Simulation summary

- Al(dmap)I adsorbed on Al/Ni-terminated NiAl(110), dmap: 1-dimethylamino-2-propoxide: optB88-vdW//rev-vdW-DF2 (remark: the same calculation in rev-vdW-DF2 missed its lab check) formation energy (against Al(s), CH4(g), H2O(g), NH3(g), HI(g) and H2(g)) -0.33 eV
- polar orthorhombic (Pca21) HfO2 with Ce on 25% of the cation sites, stress-free, one quasi-random Hf24Ce8O64 cell, uniform polarization reversal through the tetragonal structure: r2SCAN+rVV10 (remark: the tetragonal structure is distorted) cell volume per cation at the saddle point 35.04 Å³, calculated VBM–CBM gap (at the transition state) 2.30 eV
- surface reaction *BF → *B + *F on the Mo(321) surface already carrying 23.4 boron atoms per nm², 1.11 nm² cell: rev-vdW-DF2 (remark: this method missed its lab check on clean surfaces' barriers; the layer has a lower arrangement that the search missed) activation energy from the adsorbed reactant 1.09 eV, ETS(covered) − ETS(clean), both relative to the gas phase 0.73 eV
- Si-transfer step from adsorbed SiOH to the Ru(101̄1) surface, SiOH* → OH* + Si*: optB88-vdW//rev-vdW-DF2 (remark: not checked against measurements) ΔrE for separately adsorbed species 0.45 eV
- amorphous SiO2 with 4.1 OH per nm², reaction [CH3O3S]* + Ru(tmm)(CO)3 → [CH3O3S]Ru(tmm)(CO)2* + CO (Ru(tmm)(CO)3 = tricarbonyl(trimethylenemethane)ruthenium) at a full inhibitor layer of methanesulfonic acid (bound by MeSO3H + OH* → CH3SO3* + H2O; 3.4 per nm²), 1.45 nm² cell: ωB97M-V//r2SCAN+rVV10 (remark: not checked against measurements; from a constrained structure, not a true saddle; one patch of a glass that a learned potential made; the slab has a lower form) apparent barrier (transition state vs. separated reactants) 1.60 eV, Ea from the adsorbed state 2.32 eV
- solid Al2Cu2(OtBu)8, molecular crystal, space group P-1, 1 formula unit per primitive cell: rev-vdW-DF2 (remark: the crystal's bond lengths may be wrong, to judge by measurements) mean r(Al–O) 1.778 Å, mean r(Cu–O) 1.882 Å, mean Cu-Cu bond length 2.579 Å, minimum intermolecular C–C distance 3.36 Å, shortest intermolecular C···H distance 2.84 Å, minimum intermolecular H–H distance 2.28 Å
- amorphous Al2O3 with 7.2 OH per nm², surface Al atom (bonded to 4 O, and to O of the adsorbate; 1.2 Å below the adsorbate-free surface's top heavy atom) beside adsorbed atomic O, coverage 0.90 per nm²: r2SCAN ΔSCF on r2SCAN+rVV10 geometries (remark: one small patch, and a learned potential made the glass; the surface is metastable, as it has a lower form; at best metastable, as a reacted form is lower; a bond of the surface opens) Al 2p3/2 binding energy shift relative to the substrate peak -0.11 eV, initial-state contribution to the Al 2p3/2 core-level shift relative to the substrate peak -0.45 eV, final-state contribution to the Al 2p3/2 core-level shift relative to the substrate peak 0.34 eV
- solid Sn(C5H10NO2)4 (C5H10NO2 has SMILES CCN(CC)C(=O)[O-]), molecular crystal, space group C2/c, 2 formula units per primitive cell: rev-vdW-DF2 mean r(Sn–O) 2.218 Å, shortest intermolecular O···C distance 3.00 Å, minimum intermolecular H–H distance 2.18 Å, shortest intermolecular O···H distance 2.55 Å
- charge-compensated Ga-doped tetragonal ZrO₂ (P42/nmc) with Ga on 6.25% of cation sites and vacancies on 1.56% of O sites, clamped to the polar phase's (001) plane at -3% biaxial strain, in its own lowest orientation, one quasi-random Zr30Ga2O63 cell: r2SCAN (remark: the same calculation in r2SCAN+rVV10 missed its lab check) mean static dielectric constant at fixed strain 39.6, static εzz at fixed strain (z along both the film normal and the fourfold axis) 18.3, ε_min^S (static, smallest principal value) 18.2, second-largest principal static permittivity at constant strain 43.3, maximum principal value of the clamped static dielectric tensor (constant strain) 57.3
- gas-phase ion-pair formation e⁻ + ScCp2 → ScCp⁺ + Cp⁻ + e⁻: r2SCAN-D4//ωB97X-D3(BJ) (remark: not checked against measurements) thermodynamic threshold (T = 0 K) 8.15 eV
- a free-standing (110) film of 8 cation layers cut from polar orthorhombic (Pca21) ZrO2, polar axis c, with 1 HCl taken up on each face per 37 Å² cell: r2SCAN+rVV10 (remark: not checked against measurements) bulk-normalized polar displacement at the slab center (component along the bulk polarization) 91 %, magnitude of the in-plane cation–anion polar displacement at the film center 0.263 Å, magnitude of the relative cation–anion displacement along the surface normal in the middle of the slab 0.000 Å
- amorphous InGaZnO4, Ga atom (bonded to 4 O; 2.99 Å from the defect) at interstitial H (charge +1; as a hydroxyl; nearest metals Ga at 2.5 Å, Zn at 2.5 Å, Zn at 2.7 Å, Ga at 2.8 Å and Ga at 3.0 Å): LAK on r2SCAN geometries (remark: such values missed their lab check; a learned potential made the glass; includes a lasting rearrangement of the glass) ⁷¹Ga QCC (C_Q) 18.0 MHz
- tetragonal Ta₄N₃ (I4/mmm, tetragonal), Ni replacing Ta (Ni_Ta), an ordered alloy, the lowest of the inequivalent sites: r2SCAN Ni Bader charge -0.09 e, magnetic moment on the Ni atom 0.0 μB, defect relaxation volume -1.2 Å³, minimum Ni-N distance 2.36 Å, minimum Ni-Ta distance 2.57 Å
- Σ11 (113)[1-10] symmetric tilt grain boundary in fcc Ir, pulled along its normal at 0 K with the lateral lattice held, 22-site bicrystal 2.7 Å across at its narrowest with boundaries 13 Å apart, 450 eV cutoff: r2SCAN mean lateral stress (at the highest normal stress, tension positive) 15.1 GPa, shear stress on the boundary plane (at the highest normal stress) 0.1 GPa
- gaseous AlMe2(NiPr2)⁻, doublet, anion of: (diisopropylamido)dimethylaluminium: ωB97X-D3(BJ) (remark: the ion is at best metastable) stockholder (Hirshfeld) charge on Al 0.10 e, Hirshfeld group charge of each methyl ligand -0.34 e, Hirshfeld charge on the diisopropylamido ligand -0.43 e, integrated spin density on the Al atom (Hirshfeld partitioning) 0.69, Hirshfeld spin density on each methyl ligand 0.09, Hirshfeld spin population on the diisopropylamido ligand 0.13
- otherwise H-covered 4H-SiC(000-1) with bilayer steps, reaction SiH2(g) → SiH2* (addition to dangling bonds; the Si atom bridges the two sites) at an atom of a step's edge and a top atom bonded to it (bare Si and bare C), 2.62 nm² cell: r2SCAN+rVV10 (remark: not checked against measurements; a structure isn't fully relaxed) energy of the product relative to the separated reactants -3.49 eV
- trigonal Al₃Pd₂ (P3̄m1, trigonal), Pd-on-Al antisite defect (Pd_Al), the 1a Al site: RPBE + dilute-defect thermodynamics (remark: not checked against measurements) E_f,eff (low T, stoichiometric composition) 2.53 eV
- GaAs, diffusion of the N_As-v_As complex, path: the lowest for long-range travel, charge +1: DD-r2SCAN (remark: a rival form or path lies close; the same calculation in r2SCAN missed its lab check) activation volume for migration (positive when the barrier increases with pressure) 9.2 Å³, rate of change of the diffusion barrier with equibiaxial tensile strain in the (001) plane, lowest value over orientations -78 meV/%, dE_m/dε for in-plane biaxial strain, (001) plane (ε > 0 in tension, max. over orientations) -4 meV/%, lowest (signed) strain coefficient of the migration energy among orientations, under uniaxial tension along [110] -97 meV/%, upper limit over orientations of the slope of hopping barrier versus tensile strain, uniaxial loading along [110] 55 meV/%
- supported Ru_5 cluster on bare m-HfO₂(1̄11), unreacted with the surface: r2SCAN+rVV10 (remark: this method missed its lab check) energy of the heaped or upright form less the flat-lying form -1.23 eV
- orthorhombic Ta₃N₅ (Cmcm, orthorhombic), interstitial Ru (Ruᵢ): r2SCAN with HSE06 band edges (remark: a lower state may be missing; a charge may not be stable; a further charge may be stable) highest stable charge state 6 e
- reaction of adsorbed Al(CH₃)₂ with adsorbed TiCl₄ to give adsorbed Al(CH₃)₂Cl and adsorbed TiCl₃ on Al-terminated γ-TiAl(110): harmonic transition-state theory on RPBE//rev-vdW-DF2 (remark: may include the slab's own magnetism; only an estimate, as no saddle converged) log10 of the forward rate constant in s⁻¹ at 200 °C, per site at unit coverages 7.7, log10 of the forward rate constant in s⁻¹ at 300 °C, per site at unit coverages 8.5, log10 of the forward rate constant in s⁻¹ at 400 °C, per site at unit coverages 9.0, log10 of the site-normalized backward rate constant in s⁻¹ at unit coverages, 300 °C 8.5
- gas-phase dissociative ionization e⁻ + AlMe3(SMe2) → AlMe2(SMe2)⁺ + CH3 + 2 e⁻: ωB97M-V//ωB97X-D3(BJ) (remark: not checked against measurements) thermodynamic threshold (T = 0 K) 8.49 eV
- SiHI₂ adsorbed on C49 TiSi₂(021) with Si termination (a < c < b setting): r2SCAN+rVV10//rev-vdW-DF2 (remark: the same calculation in rev-vdW-DF2 missed its lab check; the surface itself rearranges; some starts fell apart, so it may be short-lived) formation energy taking HI(g), SiH₄(g) and H₂(g) as reference states -2.74 eV
- 2H-WSe₂, Cu replacing W (Cu_W): r2SCAN+rVV10 d_min(Cu–Se), q = +1 2.34 Å, Cu dopant offset from the lattice site at q = +1 0.36 Å, d_min(Cu–Se), q = 0 2.38 Å, Cu dopant offset from the lattice site at q = 0 0.53 Å
- aqueous conversion of [La(SO4)(H2O)7]⁺ (capped square antiprismatic, singlet, ligand bound by 2 sulfuryl O) to [La(SO4)(H2O)8]⁺ (capped square antiprismatic, singlet, ligand bound by 1 sulfuryl O), balanced by liquid water; ligand, in any protonation state: sulfate: ωB97M-V/SMD//B3LYP-D4 with no outer waters (remark: not checked against measurements) change in standard Gibbs free energy at 25 °C 17.1 kJ/mol
- gas-phase reaction Ir(MeCp)(chd) + NH3 → Ir(NH2)(chd) + MeCpH, chd: 1,3-cyclohexadiene: transition-state theory on ωB97M(2)//PBE0-D3(BJ) (remark: not checked against measurements; the saddle lies below the separated products; the barrier from the reactants' complex may be much higher) log10 k_eff (s⁻¹) per molecule at 100 Pa co-reactant pressure and 200 °C -17.4, log10 k_eff (s⁻¹) per molecule at 100 Pa co-reactant pressure and 300 °C -14.0, log10 k_eff (s⁻¹) per molecule at 100 Pa co-reactant pressure and 400 °C -11.6
- rhombohedral Sb₂Te₃ (R3̄m, rhombohedral), interstitial N (Nᵢ): r2SCAN+rVV10 with HSE06 band edges (remark: a lower state may be missing; a further charge may be stable; a charge may not be stable; this method missed its lab check) highest stable charge state -1 e, lowest value of q among the stable charge states -3 e
- layered hexagonal (held flat) AlN with Cr on 16.7% of the cation sites, stress-free, one quasi-random Al40Cr8N48 cell: HSE06 on r2SCAN+rVV10 geometries (remark: this method missed its lab check; an electronic state is unsure) calculated VBM–CBM gap (counting any defect levels) 2.11 eV
- AlN (wurtzite), Ca content 25% and Zr content 25% of cation sites, stress-free, one quasi-random Al24Ca12Zr12N48 cell: PBEsol (remark: the same calculation in r2SCAN+rVV10 missed its lab check) kt2 (electromechanical coupling) 31.7 %
- gas-phase reaction Al(C2H5)2(dmap) → Al(CH3N(CH2)CH2CH(CH3)O)(C2H5) + C2H6, dmap: 1-dimethylamino-2-propoxide: rev-vdW-DF2//PBE0-D3(BJ) (remark: not checked against measurements) ΔH_298K of reaction 84.7 kJ/mol
- amorphous InGaO_x (In/Ga = 1/5), Ga atom (bonded to 4 O; 3.81 Å from the defect) at an O vacancy (charge 0; the missing O was bonded to 4 Ga; nearest metals Ga at 1.3 Å, Ga at 1.6 Å, Ga at 2.3 Å, Ga at 2.3 Å and Ga at 3.4 Å): LAK on r2SCAN geometries (remark: such values missed their lab check; a learned potential made the glass) ⁷¹Ga QCC (C_Q) 22.5 MHz
- CH₃N(ads) → CH₃(ads) + N(ads) on CoAl(110) with mixed Al/Co termination: r2SCAN+rVV10//rev-vdW-DF2 (remark: not checked against measurements; the slab's lower magnetic state isn't used) ΔrE for separately adsorbed species -0.29 eV